DFT results

DFT-PBEsol run on metallic silver in R-3m, rhombohedral, (11-20) surface plane, 5.7 Å slab finished: vacuum work function = 4.26 eV; vs experiment: Ag (phase not stated): work function 4.3 eV (vacuum work function)
DFT-PBE run on Hf2ZrS2Se4, Sc substituting for Hf (next to 1 S and 5 Se) in a sheet, 1 in 6 finished: vacuum work function = 6.13 eV
DFT (LDA) run on gallium(III) antimonide, slab cut parallel to the (11-20) plane, approximately 8 Å thick, with N on the outermost Sb sites (remark: doubtful) finished: vacuum work function = 4.96 eV
DFT-r2SCAN run on dhcp aluminium, (0001) surface plane, 4.7 Å slab finished: vacuum work function = 4.19 eV; vs experiment: Al (phase not stated): work function 4.28 eV (electrode, literature value used for barrier calculation)
DFT (LDA) run on PtSeTe, 2D slab (remark: doubtful) finished: vacuum work function = 5.27 eV
DFT-r2SCAN run on Cr3B4 in Immm, (100) surface, 7.2 Å film (remark: doubtful) finished: vacuum work function = 4.71 eV; vs experiment: Cr3B4 (Immm): work function 3.1 eV (thermionic emission)
DFT (LDA) run on tantalum monophosphide in P-6m2, hexagonal, (11-20) surface plane, 8.2 Å slab finished: vacuum work function = 4.47 eV
DFT-PBE run on ZrWC in P3m1, trigonal, (11-20) surface plane, 6.2 Å slab finished: vacuum work function = 3.22 eV
DFT-PBE run on ordered Si0.5Sn0.25Ge0.25 in P4/mmm, tetragonal, (110) surface plane, 5.4 Å slab finished: vacuum work function = 4.32 eV
DFT-PBEsol run on CdNi3O4, 2D slab finished: vacuum work function = 4.66 eV
DFT-r2SCAN run on W3Ge2Si4 in C2/m, monoclinic, (001) surface plane, 13.7 Å slab finished: vacuum work function = 4.27 eV
PBEsol+D3 run on CaBe2Ge2 in P4/nmm, tetragonal, (100) surface plane, 6.0 Å slab finished: vacuum work function = 4.19 eV
DFT-PBEsol run on Hf2TiC3 in Immm, orthorhombic, (010) surface plane, 9.0 Å slab finished: vacuum work function = 4.26 eV
DFT-PBEsol run on CoNiSi4 in P4/mmm, tetragonal, (101) surface plane, 12.3 Å slab finished: vacuum work function = 4.94 eV
HSEsol run on HfSTe, vanadium replacing Hf in a sheet, in-plane strain ε_xx = ε_yy = +2%, 25% V (remark: doubtful) finished: vacuum work function = 5.82 eV
DFT-PBE run on GeSb2SeTe3, neutral Ge-on-Te antisite (next to 3 Ge and 3 Sb) in a sheet, 28-atom cell (remark: doubtful) finished: vacuum work function = 5.02 eV